Computed values

ωB97M-V//r2SCAN+rVV10 predicts that the reaction OH* + MeSH → SMe* + H2O (MeSH = methanethiol) on a-SiO2 (4.1 OH/nm²) (1.45 nm² cell) (remark: r2SCAN+rVV10 missed its lab check on barriers; one patch of a glass that a learned potential made; the reference surface relaxed to a lower form; the slab has a lower form) has a transition-state energy (relative to the separated reactants) of 1.35 eV.
r2SCAN+rVV10 predicts that the reaction O-H* + MoCl5 → O-MoCl4* + HCl at a full inhibitor layer of (dimethylamino)trimethylsilane (bound by SiMe3(NMe2) + H* → SiC3H9* + C2H7N; 2.0 per nm²) on OH/NH-covered β-Si3N4(0001), with 6.0 OH nm⁻² and 6.0 NH nm⁻² (1.50 nm² cell) (remark: not checked against measurements; from a constrained structure, not a true saddle; the slab has a lower form) has a transition-state energy (relative to the separated reactants) of 1.41 eV, an activation barrier (from the adsorbed state) of 1.85 eV and a shift of the transition-state energy by the inhibitor (inhibited less uninhibited surface, each at its best site) of 1.36 eV.
rev-vdW-DF2//r2SCAN+rVV10 predicts that the reaction [CH3O3S]* + Hf(NMe2)4 → NMe2* + [CH3O3S]Hf(NMe2)3* (Hf(NMe2)4 = tetrakis(dimethylamido)hafnium) at a full inhibitor layer of methanesulfonic acid (bound by MeSO3H + OH* → CH3SO3* + H2O; 4.2 per nm²), less one molecule per cell, on a-HfO2 (6.7 OH/nm²) (1.19 nm² cell) (remark: not checked against measurements; from a constrained structure, not a true saddle; one patch of a glass that a learned potential made; the reference layer relaxed to a lower form) has a transition-state energy (relative to the separated reactants) of 0.07 eV and an activation barrier (from the adsorbed state) of 0.81 eV.
rev-vdW-DF2//r2SCAN+rVV10 gives the reaction MoCl5 → MoCl4* + Cl* on clean (111) surface of platinum (1.07 nm² cell) (remark: r2SCAN+rVV10 missed its lab check on barriers; its electronic state is in doubt) a transition-state energy (relative to the separated reactants) of -2.36 eV.
HSE06-D3(BJ)//r2SCAN+rVV10 predicts that the reaction O-H* + MoCl5 → O-MoCl4* + HCl at a full inhibitor layer of butyl(dimethylamino)dimethylsilane (bound by SiMe2(nBu)(NMe2) + H* → SiC6H15* + C2H7N; 2.7 per nm²) on a-Al2O3 (7.2 OH/nm²) (1.11 nm² cell) (remark: not checked against measurements; a higher saddle may lie on the way; from a constrained structure, not a true saddle; one patch of a glass that a learned potential made; the slab has a lower form) has a transition-state energy (relative to the separated reactants) of 2.50 eV, an activation barrier (from the adsorbed state) of 3.22 eV and a shift of the transition-state energy by the inhibitor (inhibited less uninhibited surface, each at its best site) of 3.95 eV.
optB88-vdW//r2SCAN+rVV10 predicts that the reaction HfCp2Cl2 → Hf(C5H5)2Cl* + Cl* (HfCp2Cl2 = dichlorobis(cyclopentadienyl)hafnium) at a full inhibitor layer of bis(dimethylamino)dimethylsilane (bound by SiMe2(NMe2)2 → SiC4H12N* + C2H6N*; 1.3 per nm²) on clean (110) surface of tungsten (1.48 nm² cell) (remark: not checked against measurements; its electronic state is in doubt; the inhibitors move aside, over an unknown barrier) has a transition-state energy (relative to the separated reactants) of 0.89 eV and an activation barrier (from the adsorbed state) of 1.42 eV.
optB88-vdW//r2SCAN+rVV10 gives the reaction Hf(NMe2)4 → C8H23HfN4* + H* (by C-H scission; Hf(NMe2)4 = tetrakis(dimethylamido)hafnium) at a full inhibitor layer of chlorotrimethylsilane (bound by SiMe3Cl → SiC3H8Cl* + ½ H2; 1.9 per nm²), less one molecule per cell, on bare Ru(0001) (1.57 nm² cell) (remark: not checked against measurements; the inhibitors move aside, over an unknown barrier; the reference layer relaxed to a lower form) a transition-state energy (relative to the separated reactants) of -1.37 eV, an activation barrier (from the adsorbed state) of 0.43 eV, a shift of the transition-state energy by the inhibitor (inhibited less uninhibited surface, each at its best site) of 1.36 eV and a reaction energy (from the separated reactants to the adsorbed products) of -2.09 eV.
r2SCAN+rVV10 predicts that the reaction Hf(NMe2)4 → C8H23HfN4* + H* (by C-H scission; Hf(NMe2)4 = tetrakis(dimethylamido)hafnium) at a full inhibitor layer of methanethiol (bound by MeSH → CH3S* + ½ H2; 6.1 per nm²), less one molecule per cell, on clean (111) surface of copper (1.48 nm² cell) (remark: not checked against measurements; the inhibitors move aside, over an unknown barrier) has a transition-state energy (relative to the separated reactants) of 0.07 eV and an activation barrier (from the adsorbed state) of 0.86 eV.
r2SCAN+rVV10 predicts that the reaction [C4H9O3P]H* + MoOCl4 → [C4H9O3P]MoOCl3* + HCl at a full inhibitor layer of butylphosphonic acid (bound by BuPO3H2 → PC4H10O3* + ½ H2; 5.6 per nm²) on pristine (100) surface of TiN (1.78 nm² cell) (remark: not checked against measurements; from a constrained structure, not a true saddle; its electronic state is in doubt) has a transition-state energy (relative to the separated reactants) of 4.70 eV.